{"formula": "Mn3CoFe2", "sg": "P2/m", "case": "P = 8 GPa", "xc": "HSE", "theoretical VBM–CBM gap [eV]": 0.00}
{"formula": "C4H5N3O5", "sg": "P-1", "case": "-3.6% biaxial strain parallel to (001), zero out-of-plane strain", "xc": "HSE06+D3(BJ)", "theoretical VBM–CBM gap [eV]": 3.84}
{"formula": "Ge3S2Te4", "sg": "P3m1", "xc": "HSE", "theoretical VBM–CBM gap [eV]": 0.00}
{"formula": "MoZn2O5", "sg": "C2", "xc": "HSE", "theoretical VBM–CBM gap [eV]": 3.23}
{"formula": "SiS", "sg": "Cmc21", "case": "+1.5% axial strain in the [100] direction", "xc": "r2SCAN+D3(BJ)", "remark": "doubtful: the cells may differ in a second way, such as a distortion that only some of them made, so their differences needn't come from the stated change", "theoretical VBM–CBM gap [eV]": 0.27}
{"formula": "ScNaO2", "sg": "P63/mmc", "xc": "r²SCAN", "theoretical VBM–CBM gap [eV]": 4.48}
{"formula": "ordered Cd0.5Hg0.5Te", "sg": "P4/mmm", "xc": "HSE03", "theoretical VBM–CBM gap [eV]": 0.00}
{"formula": "V5NbC4", "sg": "P4/m", "xc": "r²SCAN", "theoretical VBM–CBM gap [eV]": 0.00}
{"formula": "PtRu2Zr3", "sg": "P4/mmm", "case": "under biaxial strain of +2% in the (001) plane", "xc": "r2SCAN-L", "theoretical VBM–CBM gap [eV]": 0.00}
{"formula": "Hg4BeTe5", "sg": "I-4", "case": "under biaxial strain of +1.6% in the (001) plane", "xc": "HSE", "theoretical VBM–CBM gap [eV]": 0.54}
{"formula": "W3VSe5Te3", "sg": "P3m1", "xc": "LDA", "theoretical VBM–CBM gap [eV]": 0.00}
{"formula": "AgPt4Sr2Sb3", "sg": "P-4m2", "xc": "OFR2", "theoretical VBM–CBM gap [eV]": 0.00}
{"formula": "InTlP2S6", "sg": "P21", "xc": "HSE", "theoretical VBM–CBM gap [eV]": 2.77}
{"formula": "Zr2Sn3SSe9", "sg": "P3m1", "xc": "rev-vdW-DF2", "theoretical VBM–CBM gap [eV]": 0.21}
{"formula": "Sn2Si2CGe3", "sg": "Cmm2", "case": "+3% shear strain between [001] and [010]", "xc": "revTPSS", "theoretical VBM–CBM gap [eV]": 0.00}
{"formula": "Li2IrMg", "sg": "I4/mmm", "xc": "HSE", "theoretical VBM–CBM gap [eV]": 0.00}